Calculated properties

At the LDA level, InGa4P2As3 (R3m) shows a calculated electronic band gap of 0.44 eV.